Calculated properties

formula  case  method  remark  dissociation energy at 0 K [eV]
gas-phase dissociation SiF3(NHMe)⁻ → SiF3 + NHMe⁻  -  ωB97M-V//ωB97X-D3(BJ)  not checked against measurements; the ion is at best metastable; a dipole-bound anion wouldn't show in this basis  3.63
gas-phase dissociation Rh(acac)(C4H6)⁺ → Rh(acac) + 1,3-C4H6⁺  acac: acetylacetonato, ligand: butadiene  ωB97M-V//ωB97X-D3(BJ)  not checked against measurements; a ground state's spin is unsure; spin-contaminated  4.45
the gas-phase dissociation Nb(NtBu)⁺ → Nb⁺ + NtBu  -  ωB97M-V//ωB97X-D3(BJ)  not checked against measurements; unsure, as CCSD(T) disagrees; an atom's spin-orbit lowering may be too small  5.37
the gas-phase dissociation WF6(NHMe2)⁺ (in loosely held pieces) → WF6⁺ + HNMe2  -  ωB97M-V//ωB97X-D3(BJ)  not checked against measurements  5.88
gas-phase dissociation MoCp(allyl)(CO)⁻ → MoCp(CO)⁻ + allyl  -  ωB97M-V//ωB97X-D3(BJ)  not checked against measurements; a ground state's spin is unsure  3.89
gas-phase dissociation GeCl3(OSiMe3)⁻ → GeCl2(OSiMe3)⁻ + Cl  -  ωB97M-V//ωB97X-D3(BJ)  not checked against measurements  1.91
gas-phase fragmentation of precursor ion IrCl3(OH)⁺ to product ion IrCl3⁺ and neutral OH  -  ωB97M-V//ωB97X-D3(BJ)  not checked against measurements; a ground state's spin is unsure  2.56
the gas-phase dissociation CFBr3⁻ → CBr3⁻ + F  -  ωB97M-V//ωB97X-D3(BJ)  not checked against measurements  3.52
gas-phase dissociation GeMe3Br⁺ → GeMe3 + Br⁺  -  ωB97M-V//ωB97X-D3(BJ)  not checked against measurements  6.07
gas-phase cleavage of the Ga⁺–H bond in GaH⁺ to give Ga⁺ and H  -  ωB97M-V//ωB97X-D3(BJ)  not checked against measurements  0.26
the gas-phase dissociation SiFClBr⁺ → SiClBr + F⁺  -  ωB97M-V//ωB97X-D3(BJ)  not checked against measurements  13.98
gas-phase dissociation MoCpF⁺ → MoCp + F⁺  -  ωB97M-V//ωB97X-D3(BJ)  not checked against measurements  17.24
gas-phase dissociation SnMe2F2⁻ → SnMe2F⁻ + F  -  ωB97M-V//ωB97X-D3(BJ)  not checked against measurements  3.67
gas-phase dissociation SnEt2Cl⁺ → SnEtCl + C2H5⁺  -  ωB97M-V//ωB97X-D3(BJ)  not checked against measurements  2.49
OH neutral loss (CoCl(OH)⁻ → CoCl⁻, gas phase)  -  ωB97M-V//ωB97X-D3(BJ)  not checked against measurements  4.55
gas-phase dissociation ScCl2(OMe)⁻ → ScCl2⁻ + OCH3  -  ωB97M-V//ωB97X-D3(BJ)  not checked against measurements; unsure, as CCSD(T) disagrees  4.64
gas-phase dissociation SF6⁺ (in loosely held pieces) → SF5 + F⁺  -  ωB97M-V//ωB97X-D3(BJ)  not checked against measurements  7.90
gas-phase dissociation Sb(NMe2)2⁻ → Sb(NMe2) + NMe2⁻  -  ωB97M-V//ωB97X-D3(BJ)  not checked against measurements; a ground state's spin is unsure  2.73
gas-phase fragmentation reaction [TiCl(NH2)]⁺ → [NH2]⁺ + TiCl  -  ωB97M-V//ωB97X-D3(BJ)  not checked against measurements  7.96
the gas-phase dissociation Ru(EtCp)Me(CO)2⁻ → Ru(EtCp)Me(CO)⁻ + CO  -  ωB97M-V//ωB97X-D3(BJ)  not checked against measurements  0.71
gas-phase elimination of atomic fluorine from BF2Br⁺ yielding BFBr⁺  -  ωB97M-V//ωB97X-D3(BJ)  not checked against measurements  3.47
the gas-phase dissociation Al(MeCp)Me2⁺ → AlMe2⁺ + MeCp  -  ωB97M-V//ωB97X-D3(BJ)  not checked against measurements  1.83
gas-phase dissociation RhMe(CO)3⁻ → RhMe(CO)2⁻ + CO  -  ωB97M-V//ωB97X-D3(BJ)  not checked against measurements  1.02
the gas-phase dissociation TeH(OSiMe3)⁺ → TeH + OSiMe3⁺ (rearranged)  -  ωB97M-V//ωB97X-D3(BJ)  not checked against measurements  0.53